First-principles data

Compound  Space group  Case  Functional  Result
NbTiSiC  P-6m2  -  PBEsol  DOS within ~0.2 eV of EF 0.517 states/eV per atom; arithmetic mean of the Voigt and Reuss shear moduli 86.27 GPa; VRH Young's modulus 226.1 GPa; elastic stiffness c11 258.6 GPa; elastic stiffness c12 159.1 GPa; elastic stiffness c13 162.0 GPa
RuTa5  C2/m  -  HSE06  DOS within ~0.2 eV of EF 0.557 states/eV per atom; arithmetic mean of the Voigt and Reuss shear moduli 92.81 GPa; VRH Young's modulus 245.4 GPa; Poisson's ratio νH in the Hill approximation 0.322; polycrystalline longitudinal elastic wave velocity vl 4.664 km s⁻¹; transverse wave speed cT in a polycrystalline solid 2.388 km s⁻¹
Ag4PdSr  P-6m2  -  r2SCAN  DOS within ~0.2 eV of EF 0.274 states/eV per atom
NbW  Cmmm  -  r2SCAN  DOS within ~0.2 eV of EF 0.676 states/eV per atom; Fermi-surface average of vF 7.080 10⁵ m/s; ħω_p (directional average) 8.043 eV; bulk resistivity × MFP, directional mean 6.868 10⁻¹⁶ Ω m²
AuV4C2S  P-6m2  -  r2SCAN  DOS within ~0.2 eV of EF 0.670 states/eV per atom
Ti3Mo2Zn  P4/mmm  -  PBEsol  DOS within ~0.2 eV of EF 1.165 states/eV per atom; ħω_p (directional average) 5.291 eV; bare in-plane plasma frequency ωp,ab 5.729 eV; Drude plasma energy ħω_p along the c axis 4.282 eV; bulk resistivity × MFP, directional mean 7.292 10⁻¹⁶ Ω m²; ρλ perpendicular to the c-axis 6.145 10⁻¹⁶ Ω m²
CaCo2Si2  I4/mmm  -2.4% biaxial strain in the (001) plane  LDA  DOS within ~0.2 eV of EF 0.404 states/eV per atom; ΔE vs. the undeformed cell 14.96 meV per atom; ⟨σ∥⟩ (tension positive) -7.051 GPa
ZrMoNbN3  P3m1  -  HSE12s  DOS within ~0.2 eV of EF 0.455 states/eV per atom
PdRu5Si4  P4/mmm  -  TM  DOS within ~0.2 eV of EF 0.663 states/eV per atom
CaAs3  C2/m  -  MS0  DOS within ~0.2 eV of EF 0.051 states/eV per atom
SrPdRhGe2  I-4m2  -  LDA  DOS within ~0.2 eV of EF 0.660 states/eV per atom
Al6PtSi2  P-62m  -  HSE06  DOS within ~0.2 eV of EF 0.228 states/eV per atom
Ni3PtGe2  P4mm  -  PBEsol  DOS within ~0.2 eV of EF 0.232 states/eV per atom; ħω_p (directional average) 3.147 eV; bare in-plane plasma frequency ωp,ab 3.315 eV; Drude plasma energy ħω_p along the c axis 2.783 eV; bulk resistivity × MFP, directional mean 25.30 10⁻¹⁶ Ω m²; ρλ perpendicular to the c-axis 21.96 10⁻¹⁶ Ω m²
GaAg  R-3m  -  vdW-DF3-opt2  DOS within ~0.2 eV of EF 0.353 states/eV per atom; Fermi-surface average of vF 10.81 10⁵ m/s
ZnMgAg2As2  P-4m2  -  HSE12s  DOS within ~0.2 eV of EF 0.027 states/eV per atom
Sn2AgNi2Pd  Cmmm  +2.4% biaxial strain in the (100) plane  r2SCAN+SOC  DOS within ~0.2 eV of EF 0.486 states/eV per atom; ΔE vs. the undeformed cell 9.417 meV per atom; ⟨σ∥⟩ (tension positive) 3.687 GPa
CdPt  P4/mmm  -  HSE06  DOS within ~0.2 eV of EF 0.213 states/eV per atom; Fermi-surface average of vF 12.11 10⁵ m/s
Mo5V  Cmmm  -  PBEsol  DOS within ~0.2 eV of EF 0.542 states/eV per atom
Zn2PtTi3  P4mm  -  LDA  DOS within ~0.2 eV of EF 0.688 states/eV per atom
SnZn4Te5  I4/mmm  -  PBEsol  DOS within ~0.2 eV of EF 0.321 states/eV per atom
trigonal BaSi2  P-3m1  -2.25% biaxial strain in the (11-20) plane, other dimensions held  PBEsol+SOC  DOS within ~0.2 eV of EF 0.357 states/eV per atom; Fermi-surface average of vF 5.710 10⁵ m/s
Zn3Au2Y  P6/mmm  on the lattice of YNi2Zn3  BLYP  DOS within ~0.2 eV of EF 0.441 states/eV per atom
Co2LuGe2  I4/mmm  -  PBEsol+SOC  DOS within ~0.2 eV of EF 0.600 states/eV per atom
HfSeTe  P3m1  at 3 GPa  optB88-vdW  DOS within ~0.2 eV of EF 0.187 states/eV per atom; Fermi-surface average of vF 3.525 10⁵ m/s